First-principles data

With r²SCAN, we obtain for CdSnGeZnS4 [Pm] (remark: without LO-TO splitting) a highest zone-center phonon frequency of 330 cm-1.
With r²SCAN, we obtain for MoAlO4 [Cmmm] (on the lattice of MoInO4) (remark: without LO-TO splitting) a highest zone-center phonon frequency of 653 cm-1.
With GGA-PBEsol, we obtain for Ta3WCN3 [Pm] (remark: without LO-TO splitting) a highest zone-center phonon frequency of 716 cm-1.
With LDA, we obtain for H2GaCl5 [P1] (remark: without LO-TO splitting) a highest zone-center phonon frequency of 2302 cm-1.